DyBi<sub>2</sub>O<sub>4</sub>Cl (space group #123) by DFT-HSE06 (remark: 4f levels left out) => calculated least direct gap 2.76 eV
RbBaP (space group #113) by r2SCAN+rVV10 => calculated least direct gap 0.93 eV
IrSbTe (space group #198) by SCAN => calculated least direct gap 1.04 eV
Ca2Zr7O16 (space group P-1) by DFT-r2SCAN => calculated least direct gap 4.25 eV
Lu<sub>2</sub>MoO<sub>6</sub> (space group #13) by r2SCAN+U => calculated least direct gap 2.71 eV
Cr<sub>2</sub>Ti<sub>2</sub>O<sub>7</sub> (space group #2) by HSEsol => calculated least direct gap 3.47 eV, density 4.75 g/cm³, energy above competing phases 21 meV/atom
NaBC (space group #194) by DFT-HSE06 => calculated least direct gap 1.97 eV
Na<sub>2</sub>W<sub>2</sub>O<sub>7</sub> (sodium ditungstate) (space group #5) by r2SCANh => calculated least direct gap 4.61 eV, density 5.62 g/cm³
RbCaI<sub>3</sub> (space group #62) by DFT-HSE06 => calculated least direct gap 4.53 eV
Cd<sub>4</sub>GeTeS<sub>5</sub> (space group #9) by DFT-HSE06 => calculated least direct gap 2.44 eV
CsInWO<sub>4</sub>BrCl (space group #12) by DFT-HSE06 => calculated least direct gap 4.55 eV, calculated band gap with spin-orbit coupling 4.41 eV, density 4.61 g/cm³, energy above competing phases -5 meV/atom
LaSbSiO<sub>6</sub> (space group #149) by DFT-HSE06 => calculated least direct gap 5.97 eV
TlIr3Sb2Te6 (space group C2/m) by DFT-HSE06 => calculated least direct gap 0.50 eV
DyTaO4 (space group P2/c) by DFT-HSE06 (remark: 4f levels left out) => calculated least direct gap 6.12 eV
WB<sub>2</sub>S<sub>4</sub> (space group #194) by DFT-HSE06 => calculated least direct gap 2.65 eV, calculated band gap with spin-orbit coupling 2.01 eV
LiZn4GaN4 (space group C2) by DFT-HSE06 => calculated least direct gap 1.31 eV, calculated band gap with spin-orbit coupling 1.31 eV, density 5.83 g/cm³, energy above competing phases 141 meV/atom
chalcopyrite ZGP (space group #122) by DFT-HSE06 => calculated least direct gap 2.04 eV; vs measured: smallest direct gap 2.39 eV (300 K, reflectance spectra)
GeSi (space group Pnma) by DFT-HSE06 => calculated least direct gap 0.81 eV
Ag<sub>3</sub>SnGe<sub>3</sub>SiP<sub>6</sub> (space group #8) by DFT-HSE06 => calculated least direct gap 0.72 eV
BaWON<sub>2</sub> (space group #33) by r2SCANh => calculated least direct gap 1.94 eV, calculated band gap with spin-orbit coupling 1.92 eV, density 8.36 g/cm³, energy above competing phases 24 meV/atom
Li2SiO3 (space group Cmc21) by DFT-HSE06 => calculated least direct gap 7.50 eV
Pb3GeTe3S (space group R3m) by DFT-HSE06 => calculated least direct gap 0.72 eV
BaCaZn2O4 (space group Cm) by DFT-r2SCAN => calculated least direct gap 2.80 eV
Pb<sub>3</sub>GeTe<sub>4</sub> (space group #217) by DFT-HSE06 => calculated least direct gap 1.17 eV